DFT results

compound & space group & functional & remark & compression modulus [GPa] \\
\hline
ZrAu$_2$K$_2$Te$_4$ & C222 & PBEsol & - & 27 \\
Cu$_2$Pd$_5$Ti & I4/mmm & PET-MAD-S 1.6 (machine-learned potential) & - & 149 \\
CaSrS$_4$ & P4/nbm & r2SCAN & - & 57 \\
PtPd$_3$Nb$_4$Ge$_4$ & Pm & PBEsol & - & 203 \\
Ni$_5$Pd$_2$CoFe & Cm & EAM (force field) & - & 154 \\
Ga$_5$Ge & Cmmm & SevenNet-0 (machine-learned potential) & - & 48 \\
Bi$_2$ZnMg$_3$Sb$_2$N$_8$ & P1 & MACE-MPA-0+D3(BJ) (machine-learned potential) & doubtful: it relaxed to a cell whose proportions differ from the given one's by over 8% & 120 \\
CoCaF$_4$ & I4$_1$/a & MACE-MPA-0 (machine-learned potential) & doubtful: the cell is unstable against strain in DFT & 73 \\
FePt4Ni7 & P-1 & MACE-MPA-0 (machine-learned potential) & - & 215 \\
BiBaLi & P4/nmm & PET-OMAD-S (machine-learned potential) & - & 24 \\
Ag$_2$PdBa & R-3m & PET-MAD-S 1.6 (machine-learned potential) & - & 50 \\
TiHf$_7$C$_8$ & C2/m & PET-MAD-S 1.6 (machine-learned potential) & - & 222 \\
BeCd3Se4 & P-43m & r2SCAN & - & 58 \\
Cu$_3$Ni$_2$Y$_2$ & C2/m & PBEsol & - & 109 \\
AgRhCa$_2$N & P4/mmm & HSE06 & - & 78 \\
GaAlRb$_2$Se$_3$S & P1 & PBEsol & - & 15 \\
MnBe5Te6 & Cm & MACE-MPA-0 (machine-learned potential) & - & 59 \\
Al$_4$PtNi$_7$ & Pm & PET-OMat-S (machine-learned potential) & - & 176 \\
ZnHg$_2$CdS$_4$ & P3m1 & Stillinger-Weber (force field) & - & 75 \\
GaAl$_7$Zn$_2$Pd$_6$Sr$_4$ & I-42m & PET-OMat-S (machine-learned potential) & - & 71 \\
Zr2MnCu & P4/mmm & PET-OMat-S (machine-learned potential) & - & 126 \\
Mn$_2$TaHf & P4/mmm & PBEsol & - & 213 \\
Zr3RuZn2 & P-3m1 & MACE-MPA-0 (machine-learned potential) & - & 132 \\
AgPt$_8$ & P-31m & SevenNet-l3i5 (machine-learned potential) & - & 212 \\